| formula | symmetry | system | theory | remark | result |
|---|---|---|---|---|---|
| HfSn2 | P6222, No. 180 | r2SCAN structure | DFT (PBEsol) | - | ρ₀λ product along a (constant mean free path approximation) 15.1 ×10⁻¹⁶ Ω m²; ρ₀λ product along c (constant mean free path approximation) 18.7 ×10⁻¹⁶ Ω m²; resistivity scaling figure of merit ρλ (constant-λ approximation, from orientation-averaged σ) 16.1 ×10⁻¹⁶ Ω m² |
| LiPdIn2 | Fm-3m | r2SCAN structure | hybrid DFT (HSE06) | - | ρ₀λ product (constant mean free path approximation) 12.3 ×10⁻¹⁶ Ω m² |
| Ni2Ga3 | P-3m1 | - | hybrid DFT (HSE06) | not checked against measurements | ρ₀λ product along a (constant mean free path approximation) 11.2 ×10⁻¹⁶ Ω m²; ρ₀λ product along c (constant mean free path approximation) 17.0 ×10⁻¹⁶ Ω m²; (ρ₀λ)_avg, average over transport directions, constant mean free path 12.6 ×10⁻¹⁶ Ω m² |
| SrNiGe | Pnma, No. 62 | r2SCAN structure, axes b < a < c | r2SCAN + SOC | - | ρ₀λ product along a (constant mean free path approximation) 53.7 ×10⁻¹⁶ Ω m²; resistivity–mean free path product for transport along b, constant-λ approximation 19.0 ×10⁻¹⁶ Ω m²; ρ₀λ product along c (constant mean free path approximation) 24.1 ×10⁻¹⁶ Ω m²; resistivity scaling figure of merit ρλ (constant-λ approximation, from orientation-averaged σ) 26.6 ×10⁻¹⁶ Ω m² |
| Ta3B2 | P4/mbm, No. 127 | - | LAK | not checked against measurements | ρ₀λ product along a (constant mean free path approximation) 18.3 ×10⁻¹⁶ Ω m²; ρ₀λ product along c (constant mean free path approximation) 11.8 ×10⁻¹⁶ Ω m²; (ρ₀λ)_avg, average over transport directions, constant mean free path 15.4 ×10⁻¹⁶ Ω m² |
| Ni3Te2 | P21/m, No. 11 | r2SCAN structure, axes b < a < c | LAK | - | resistivity scaling figure of merit ρλ (constant-λ approximation, from orientation-averaged σ) 16.2 ×10⁻¹⁶ Ω m² |
| Pt5CdP | P4/mmm, No. 123 | r2SCAN structure | LAK | - | ρ₀λ product along a (constant mean free path approximation) 15.8 ×10⁻¹⁶ Ω m²; ρ₀λ product along c (constant mean free path approximation) 16.0 ×10⁻¹⁶ Ω m²; resistivity scaling figure of merit ρλ (constant-λ approximation, from orientation-averaged σ) 15.9 ×10⁻¹⁶ Ω m² |
| LiPd2Sn | Fm-3m | - | DFT (r2SCAN) | not checked against measurements; the phonons aren't converged; the lattice has imaginary phonons at 295 K in one or more functionals | ρ₀λ product (constant mean free path approximation) 8.28 ×10⁻¹⁶ Ω m² |